At the DD-PBE0 on HSE06 geometries level, a vanadium atom occupying a Si lattice site in 3C-silicon carbide (F-43m) (3C polytype, charge -1, spin 1, about Td symmetry, nucleus: Si with 4 C at 1.89 Å, 5.34 Å from the atom with the most spin, mean of 12 alike) shows a ∫(ρ↑ − ρ↓) dV over the atom's Voronoi cell of 0.001 electrons.